Relaxed structures from a DFT study of H2 adsorbed on Al-terminated Al3Ta(110) precovered with 3.6 N(CH3)2 per nm²

They can include metastable forms and reference structures, such as a clean host or a free molecule. Learned potentials proposed many of the starting structures, and made any amorphous part.

A slab (Al66C10H32N5Ta18), relaxed in rev-vdW-DF2 with the first 48 atoms held:
131
Lattice="10.8783 0 0 -2.7196 12.8247 0 0 0 27.5" pbc="T T F"
Al 1.36 2.138 6
Al 4.079 2.138 6
Al 6.799 2.138 6
Al 9.518 2.138 6
Al -1.36 6.412 6
Al 1.36 6.412 6
Al 4.079 6.412 6
Al 6.799 6.412 6
Al -1.36 10.687 6
Al 1.36 10.687 6
Al 4.079 10.687 6
Al 6.799 10.687 6
Al 0 0 7.36
Ta 2.72 0 7.36
Al 5.439 0 7.36
Ta 8.159 0 7.36
Ta 0 4.275 7.36
Al 2.72 4.275 7.36
Ta 5.439 4.275 7.36
Al 8.159 4.275 7.36
Al 0 8.55 7.36
Ta 2.72 8.55 7.36
Al 5.439 8.55 7.36
Ta 8.159 8.55 7.36
Al 1.36 2.138 8.72
Al 4.079 2.138 8.72
Al 6.799 2.138 8.72
Al 9.518 2.138 8.72
Al -1.36 6.412 8.72
Al 1.36 6.412 8.72
Al 4.079 6.412 8.72
Al 6.799 6.412 8.72
Al -1.36 10.687 8.72
Al 1.36 10.687 8.72
Al 4.079 10.687 8.72
Al 6.799 10.687 8.72
Ta 0 0 10.079
Al 2.72 0 10.079
Ta 5.439 0 10.079
Al 8.159 0 10.079
Al 0 4.275 10.079
Ta 2.72 4.275 10.079
Al 5.439 4.275 10.079
Ta 8.159 4.275 10.079
Ta 0 8.55 10.079
Al 2.72 8.55 10.079
Ta 5.439 8.55 10.079
Al 8.159 8.55 10.079
Al 1.372 2.142 11.426
Al 4.07 2.143 11.426
Al 6.799 2.143 11.405
Al 9.52 2.144 11.405
Al -1.354 6.422 11.437
Al 1.352 6.422 11.444
Al 4.088 6.418 11.442
Al 6.797 6.42 11.434
Al -1.364 10.7 11.441
Al 1.37 10.692 11.446
Al 4.074 10.691 11.434
Al 6.805 10.696 11.431
Ta 0.002 4.247 12.738
Ta 5.442 4.246 12.735
Ta 8.16 8.552 12.731
Ta 0.005 12.81 12.729
Ta 2.724 8.519 12.757
Ta 5.441 12.809 12.772
Al 0.011 0.013 12.91
Al 5.433 0.003 12.918
Al 2.722 4.297 12.94
Al 0.001 8.585 12.975
Al 5.443 8.562 12.959
Al 8.162 4.303 13.051
Al 6.809 2.141 14.022
Al 9.513 2.144 14.022
Al 1.38 2.142 14.137
Al 4.069 2.14 14.135
Al -1.367 6.464 14.138
Al 6.819 6.46 14.136
Al 4.07 10.702 14.148
Al 6.813 10.711 14.143
Al 1.332 6.41 14.177
Al 4.111 6.405 14.178
Al -1.371 10.747 14.176
Al 1.381 10.74 14.184
N 2.726 2.301 15.658
N -0.055 6.51 15.676
N 5.507 6.487 15.671
N 2.778 10.9 15.683
N 8.111 10.93 15.672
H 5.517 0.196 15.823
H 10.822 0.227 15.801
H -0.176 4.407 15.95
H 2.723 4.419 15.862
H 5.624 4.381 15.929
H 0.036 8.614 15.946
H 2.733 0.21 16.031
H 5.424 8.586 15.962
H 2.729 8.821 16.085
H 8.162 8.857 16.09
C 7.981 12.173 16.449
C 2.723 3.515 16.489
C -0.227 5.329 16.546
C 5.686 5.299 16.531
C -0.025 7.694 16.547
C 2.909 12.137 16.469
C 2.735 1.158 16.591
C 5.482 7.661 16.554
C 2.768 9.773 16.634
C 8.124 9.813 16.632
H 6.983 12.235 16.923
H 6.675 5.327 17.028
H 3.904 12.191 16.95
H 1.832 3.533 17.138
H 3.614 3.535 17.139
H 9.669 5.364 17.056
H 1.848 1.194 17.248
H 3.63 1.199 17.235
H 8.224 2.568 17.219
H 4.611 7.616 17.231
H -0.933 7.739 17.173
H 0.849 7.653 17.222
H 6.393 7.696 17.177
H -2.134 12.209 17.245
H 0.557 5.307 17.324
H 4.912 5.274 17.319
H 1.892 9.843 17.305
H 3.676 9.791 17.263
H 7.218 9.836 17.265
H -1.876 9.889 17.299
H 2.141 12.174 17.26
H 8.241 2.72 17.957

A slab (Al66C10H32N5Ta18), relaxed in rev-vdW-DF2 with the first 48 atoms held:
131
Lattice="10.8783 0 0 -2.7196 12.8247 0 0 0 27.5" pbc="T T F"
Al 1.36 2.138 6
Al 4.079 2.138 6
Al 6.799 2.138 6
Al 9.518 2.138 6
Al -1.36 6.412 6
Al 1.36 6.412 6
Al 4.079 6.412 6
Al 6.799 6.412 6
Al -1.36 10.687 6
Al 1.36 10.687 6
Al 4.079 10.687 6
Al 6.799 10.687 6
Al 0 0 7.36
Ta 2.72 0 7.36
Al 5.439 0 7.36
Ta 8.159 0 7.36
Ta 0 4.275 7.36
Al 2.72 4.275 7.36
Ta 5.439 4.275 7.36
Al 8.159 4.275 7.36
Al 0 8.55 7.36
Ta 2.72 8.55 7.36
Al 5.439 8.55 7.36
Ta 8.159 8.55 7.36
Al 1.36 2.138 8.72
Al 4.079 2.138 8.72
Al 6.799 2.138 8.72
Al 9.518 2.138 8.72
Al -1.36 6.412 8.72
Al 1.36 6.412 8.72
Al 4.079 6.412 8.72
Al 6.799 6.412 8.72
Al -1.36 10.687 8.72
Al 1.36 10.687 8.72
Al 4.079 10.687 8.72
Al 6.799 10.687 8.72
Ta 0 0 10.079
Al 2.72 0 10.079
Ta 5.439 0 10.079
Al 8.159 0 10.079
Al 0 4.275 10.079
Ta 2.72 4.275 10.079
Al 5.439 4.275 10.079
Ta 8.159 4.275 10.079
Ta 0 8.55 10.079
Al 2.72 8.55 10.079
Ta 5.439 8.55 10.079
Al 8.159 8.55 10.079
Al 1.372 2.142 11.426
Al 4.069 2.143 11.426
Al 6.799 2.143 11.405
Al 9.52 2.144 11.405
Al -1.354 6.422 11.437
Al 1.352 6.422 11.444
Al 4.087 6.418 11.442
Al 6.796 6.42 11.434
Al -1.364 10.7 11.442
Al 1.369 10.692 11.446
Al 4.073 10.691 11.434
Al 6.804 10.696 11.43
Ta 0.001 4.247 12.738
Ta 5.441 4.245 12.735
Ta 8.159 8.552 12.731
Ta 0.004 12.811 12.729
Ta 2.723 8.519 12.757
Ta 5.44 12.809 12.772
Al 0.01 0.013 12.91
Al 5.432 0.004 12.918
Al 2.721 4.297 12.94
Al 0 8.585 12.975
Al 5.442 8.561 12.959
Al 8.16 4.303 13.051
Al 6.808 2.141 14.022
Al 9.512 2.144 14.022
Al 1.378 2.142 14.136
Al 4.067 2.14 14.136
Al -1.369 6.465 14.138
Al 6.817 6.459 14.136
Al 4.069 10.702 14.149
Al 6.811 10.71 14.143
Al 1.33 6.41 14.178
Al 4.109 6.405 14.177
Al -1.373 10.747 14.177
Al 1.379 10.741 14.184
N 2.722 2.301 15.659
N -0.058 6.51 15.676
N 5.504 6.486 15.672
N 2.776 10.901 15.683
N 8.107 10.929 15.672
H 5.516 0.197 15.823
H 10.816 0.226 15.802
H 2.719 4.419 15.863
H 5.621 4.381 15.93
H 0.033 8.615 15.946
H 2.727 0.21 16.031
H -0.18 4.408 15.95
H 5.419 8.586 15.962
H 2.724 8.822 16.087
H 8.158 8.857 16.09
C 7.975 12.171 16.45
C 2.718 3.514 16.49
C -0.231 5.33 16.546
C 5.681 5.298 16.531
C -0.028 7.695 16.547
C 2.907 12.139 16.469
C 2.728 1.157 16.591
C 5.477 7.661 16.554
C 2.764 9.775 16.634
C 8.119 9.812 16.632
H 6.976 12.232 16.922
H 6.669 5.326 17.03
H 3.901 12.192 16.951
H 1.825 3.532 17.137
H 3.607 3.534 17.142
H 9.664 5.366 17.055
H 1.84 1.194 17.247
H 3.622 1.197 17.238
H 8.266 2.57 17.209
H 4.603 7.615 17.23
H -0.937 7.739 17.172
H 0.845 7.654 17.223
H 6.385 7.696 17.18
H -2.141 12.209 17.248
H 0.552 5.307 17.325
H 4.906 5.274 17.318
H 1.887 9.846 17.305
H 3.671 9.792 17.266
H 7.212 9.835 17.263
H -1.882 9.888 17.301
H 2.138 12.177 17.259
H 8.294 2.717 17.949

A slab (Al66C10H32N5Ta18), relaxed in rev-vdW-DF2 with the first 48 atoms held:
131
Lattice="10.8783 0 0 -2.7196 12.8247 0 0 0 27.5" pbc="T T F"
Al 1.36 2.138 6
Al 4.079 2.138 6
Al 6.799 2.138 6
Al 9.518 2.138 6
Al -1.36 6.412 6
Al 1.36 6.412 6
Al 4.079 6.412 6
Al 6.799 6.412 6
Al -1.36 10.687 6
Al 1.36 10.687 6
Al 4.079 10.687 6
Al 6.799 10.687 6
Al 0 0 7.36
Ta 2.72 0 7.36
Al 5.439 0 7.36
Ta 8.159 0 7.36
Ta 0 4.275 7.36
Al 2.72 4.275 7.36
Ta 5.439 4.275 7.36
Al 8.159 4.275 7.36
Al 0 8.55 7.36
Ta 2.72 8.55 7.36
Al 5.439 8.55 7.36
Ta 8.159 8.55 7.36
Al 1.36 2.138 8.72
Al 4.079 2.138 8.72
Al 6.799 2.138 8.72
Al 9.518 2.138 8.72
Al -1.36 6.412 8.72
Al 1.36 6.412 8.72
Al 4.079 6.412 8.72
Al 6.799 6.412 8.72
Al -1.36 10.687 8.72
Al 1.36 10.687 8.72
Al 4.079 10.687 8.72
Al 6.799 10.687 8.72
Ta 0 0 10.079
Al 2.72 0 10.079
Ta 5.439 0 10.079
Al 8.159 0 10.079
Al 0 4.275 10.079
Ta 2.72 4.275 10.079
Al 5.439 4.275 10.079
Ta 8.159 4.275 10.079
Ta 0 8.55 10.079
Al 2.72 8.55 10.079
Ta 5.439 8.55 10.079
Al 8.159 8.55 10.079
Al 1.369 2.143 11.446
Al 4.073 2.141 11.433
Al 6.804 2.146 11.43
Al 9.514 2.15 11.442
Al -1.348 6.417 11.425
Al 1.349 6.418 11.426
Al 4.079 6.418 11.406
Al 6.8 6.419 11.407
Al -1.368 10.697 11.444
Al 1.367 10.693 11.441
Al 4.076 10.695 11.434
Al 6.804 10.697 11.437
Ta 8.158 0.001 12.731
Ta 0.003 4.26 12.729
Ta 2.721 8.52 12.735
Ta 8.159 8.522 12.739
Ta 5.439 4.259 12.772
Ta 0.002 12.794 12.757
Al 2.712 4.279 12.918
Al 8.168 4.289 12.91
Al 0.001 8.572 12.941
Al -0.001 0.035 12.974
Al 5.441 0.011 12.959
Al 5.44 8.577 13.05
Al 4.088 6.416 14.026
Al 6.79 6.42 14.026
Al 4.068 2.152 14.147
Al 6.809 2.16 14.14
Al -1.343 6.416 14.136
Al 1.347 6.414 14.136
Al 4.095 10.733 14.136
Al 6.788 10.739 14.137
Al 1.378 2.19 14.183
Al 9.504 2.196 14.177
Al -1.39 10.686 14.178
Al 1.388 10.681 14.176
N 2.776 2.349 15.681
N 8.103 2.379 15.67
N 0.001 6.572 15.66
N 2.781 10.76 15.671
N 8.099 10.787 15.677
H 2.796 4.47 15.82
H 8.097 4.5 15.799
H 0.026 0.068 15.946
H -0.004 8.69 15.866
H 2.891 8.654 15.926
H 7.983 8.685 15.95
H 5.418 0.034 15.964
H 0.006 4.481 16.031
H 2.729 0.27 16.082
H 8.144 0.306 16.087
C 7.97 3.622 16.447
C 2.909 3.587 16.466
C -0.005 7.785 16.492
C 2.954 9.57 16.529
C 7.929 9.606 16.546
C 8.125 11.972 16.547
C 2.768 1.222 16.632
C 8.107 1.261 16.63
C 0.007 5.428 16.591
C 2.755 11.933 16.555
H 3.906 3.641 16.944
H 6.967 3.686 16.912
H 3.943 9.594 17.028
H -0.899 7.801 17.138
H 0.883 7.805 17.146
H 6.945 9.638 17.055
H 8.725 3.658 17.25
H -0.881 5.464 17.247
H 0.9 5.467 17.239
H -1.881 11.933 17.224
H 1.881 11.887 17.23
H 3.663 11.967 17.182
H 7.215 12.015 17.171
H 3.676 1.24 17.261
H 1.893 1.289 17.304
H 7.197 1.287 17.257
H 8.981 1.332 17.303
H 2.144 3.626 17.26
H 2.179 9.548 17.316
H 8.711 9.586 17.326
H 0.006 2.691 18.691
H -0.017 2.937 19.401

A slab (Al66C10H32N5Ta18), relaxed in rev-vdW-DF2 with the first 48 atoms held:
131
Lattice="10.8783 0 0 -2.7196 12.8247 0 0 0 27.5" pbc="T T F"
Al 1.36 2.138 6
Al 4.079 2.138 6
Al 6.799 2.138 6
Al 9.518 2.138 6
Al -1.36 6.412 6
Al 1.36 6.412 6
Al 4.079 6.412 6
Al 6.799 6.412 6
Al -1.36 10.687 6
Al 1.36 10.687 6
Al 4.079 10.687 6
Al 6.799 10.687 6
Al 0 0 7.36
Ta 2.72 0 7.36
Al 5.439 0 7.36
Ta 8.159 0 7.36
Ta 0 4.275 7.36
Al 2.72 4.275 7.36
Ta 5.439 4.275 7.36
Al 8.159 4.275 7.36
Al 0 8.55 7.36
Ta 2.72 8.55 7.36
Al 5.439 8.55 7.36
Ta 8.159 8.55 7.36
Al 1.36 2.138 8.72
Al 4.079 2.138 8.72
Al 6.799 2.138 8.72
Al 9.518 2.138 8.72
Al -1.36 6.412 8.72
Al 1.36 6.412 8.72
Al 4.079 6.412 8.72
Al 6.799 6.412 8.72
Al -1.36 10.687 8.72
Al 1.36 10.687 8.72
Al 4.079 10.687 8.72
Al 6.799 10.687 8.72
Ta 0 0 10.079
Al 2.72 0 10.079
Ta 5.439 0 10.079
Al 8.159 0 10.079
Al 0 4.275 10.079
Ta 2.72 4.275 10.079
Al 5.439 4.275 10.079
Ta 8.159 4.275 10.079
Ta 0 8.55 10.079
Al 2.72 8.55 10.079
Ta 5.439 8.55 10.079
Al 8.159 8.55 10.079
Al 1.369 2.143 11.446
Al 4.073 2.141 11.434
Al 6.804 2.146 11.43
Al 9.514 2.15 11.442
Al -1.348 6.417 11.425
Al 1.349 6.418 11.426
Al 4.079 6.418 11.407
Al 6.8 6.419 11.406
Al -1.368 10.697 11.444
Al 1.367 10.693 11.441
Al 4.076 10.695 11.434
Al 6.804 10.697 11.437
Ta 8.158 0.002 12.731
Ta 0.003 4.261 12.729
Ta 2.72 8.521 12.736
Ta 8.159 8.522 12.738
Ta 5.439 4.259 12.773
Ta 0.002 12.794 12.757
Al 2.712 4.279 12.919
Al 8.168 4.289 12.91
Al 0.001 8.572 12.941
Al -0.001 0.035 12.975
Al 5.441 0.011 12.958
Al 5.44 8.577 13.05
Al 4.088 6.417 14.026
Al 6.79 6.42 14.026
Al 4.067 2.152 14.148
Al 6.809 2.16 14.141
Al -1.343 6.417 14.137
Al 1.347 6.414 14.136
Al 4.096 10.734 14.136
Al 6.788 10.739 14.137
Al 1.377 2.191 14.183
Al 9.504 2.197 14.177
Al -1.391 10.686 14.178
Al 1.388 10.681 14.177
N 2.774 2.349 15.682
N 8.104 2.379 15.671
N 0.001 6.574 15.66
N 2.782 10.764 15.671
N 8.098 10.784 15.677
H 2.798 4.47 15.821
H 8.097 4.501 15.799
H -0.002 8.692 15.864
H 2.894 8.658 15.93
H 7.983 8.681 15.946
H 5.416 0.039 15.96
H 0.025 0.063 15.95
H 0.005 4.483 16.033
H 2.722 0.27 16.083
H 8.149 0.307 16.088
C 7.971 3.622 16.448
C 2.907 3.587 16.467
C -0.002 7.787 16.491
C 2.956 9.576 16.532
C 7.927 9.601 16.544
C 8.124 11.967 16.549
C 2.76 1.223 16.633
C 8.113 1.262 16.631
C 0.006 5.431 16.593
C 2.754 11.938 16.553
H 3.902 3.639 16.949
H 6.969 3.685 16.914
H 3.944 9.603 17.032
H 6.941 9.631 17.049
H -0.895 7.805 17.139
H 0.887 7.807 17.143
H 8.728 3.66 17.249
H -0.881 5.468 17.248
H 0.9 5.47 17.24
H -1.883 11.927 17.227
H 1.879 11.893 17.227
H 3.662 11.974 17.18
H 7.213 12.009 17.172
H 3.666 1.239 17.265
H 1.882 1.292 17.301
H 7.205 1.287 17.261
H 8.989 1.334 17.301
H 2.14 3.627 17.259
H 2.18 9.553 17.317
H 8.707 9.58 17.326
H 0.001 2.763 18.737
H -0.024 2.9 19.475

A slab (Al66C10H32N5Ta18), relaxed in rev-vdW-DF2 with the first 48 atoms held:
131
Lattice="10.8783 0 0 -2.7196 12.8247 0 0 0 27.5" pbc="T T F"
Al 1.36 2.138 6
Al 4.079 2.138 6
Al 6.799 2.138 6
Al 9.518 2.138 6
Al -1.36 6.412 6
Al 1.36 6.412 6
Al 4.079 6.412 6
Al 6.799 6.412 6
Al -1.36 10.687 6
Al 1.36 10.687 6
Al 4.079 10.687 6
Al 6.799 10.687 6
Al 0 0 7.36
Ta 2.72 0 7.36
Al 5.439 0 7.36
Ta 8.159 0 7.36
Ta 0 4.275 7.36
Al 2.72 4.275 7.36
Ta 5.439 4.275 7.36
Al 8.159 4.275 7.36
Al 0 8.55 7.36
Ta 2.72 8.55 7.36
Al 5.439 8.55 7.36
Ta 8.159 8.55 7.36
Al 1.36 2.138 8.72
Al 4.079 2.138 8.72
Al 6.799 2.138 8.72
Al 9.518 2.138 8.72
Al -1.36 6.412 8.72
Al 1.36 6.412 8.72
Al 4.079 6.412 8.72
Al 6.799 6.412 8.72
Al -1.36 10.687 8.72
Al 1.36 10.687 8.72
Al 4.079 10.687 8.72
Al 6.799 10.687 8.72
Ta 0 0 10.079
Al 2.72 0 10.079
Ta 5.439 0 10.079
Al 8.159 0 10.079
Al 0 4.275 10.079
Ta 2.72 4.275 10.079
Al 5.439 4.275 10.079
Ta 8.159 4.275 10.079
Ta 0 8.55 10.079
Al 2.72 8.55 10.079
Ta 5.439 8.55 10.079
Al 8.159 8.55 10.079
Al 1.365 2.146 11.431
Al 6.808 2.143 11.445
Al 9.512 2.141 11.434
Al 4.075 2.15 11.442
Al -1.36 6.418 11.407
Al 1.361 6.419 11.407
Al 4.091 6.417 11.425
Al 6.788 6.418 11.426
Al -1.363 10.695 11.434
Al 1.365 10.697 11.436
Al 4.071 10.697 11.443
Al 6.807 10.693 11.441
Ta 2.719 0.002 12.73
Ta 5.442 4.261 12.729
Ta 2.72 8.522 12.738
Ta 8.16 8.52 12.735
Ta -0.001 4.259 12.773
Ta 5.442 12.794 12.757
Al 2.729 4.288 12.911
Al 8.151 4.279 12.919
Al 5.44 8.572 12.939
Al 0.002 0.012 12.958
Al 5.438 0.035 12.974
Al 0.001 8.577 13.05
Al -1.351 6.417 14.026
Al 1.351 6.42 14.027
Al 1.371 2.16 14.143
Al 9.506 2.152 14.149
Al 4.096 6.417 14.136
Al 6.786 6.415 14.136
Al -1.343 10.734 14.136
Al 1.349 10.739 14.136
Al 4.065 2.196 14.177
Al 6.816 2.19 14.182
Al 4.049 10.685 14.177
Al 6.827 10.681 14.176
N 8.211 2.348 15.683
N 2.668 2.378 15.673
N 5.44 6.578 15.659
N 2.661 10.785 15.674
N 8.22 10.764 15.67
H 2.663 4.499 15.801
H 8.229 4.468 15.824
H 5.478 0.065 15.942
H 2.54 8.683 15.949
H 5.435 8.695 15.861
H 8.334 8.658 15.93
H 10.851 0.039 15.957
H 5.446 4.487 16.032
H 2.715 0.305 16.093
H 8.16 0.269 16.085
C 2.54 3.62 16.45
C 8.338 3.585 16.47
C 5.435 7.791 16.489
C 2.486 9.605 16.545
C 8.397 9.576 16.531
C 2.69 11.97 16.544
C 8.198 1.221 16.633
C 2.679 1.262 16.633
C 5.446 5.434 16.591
C 8.192 11.939 16.551
H 1.541 3.684 16.923
H 9.331 3.639 16.956
H -1.493 9.604 17.029
H 1.499 9.639 17.049
H 4.542 7.809 17.136
H 6.324 7.812 17.141
H 3.303 3.656 17.247
H 4.559 5.472 17.247
H 6.34 5.475 17.238
H 3.559 11.927 17.225
H 7.32 11.893 17.227
H -1.777 11.977 17.174
H 1.778 12.021 17.162
H 9.104 1.239 17.266
H 1.771 1.286 17.265
H 3.556 1.337 17.303
H 7.32 1.291 17.302
H 7.566 3.622 17.258
H 3.265 9.584 17.328
H 7.623 9.554 17.319
H 0.294 11.54 19.298
H -0.217 12.003 19.596
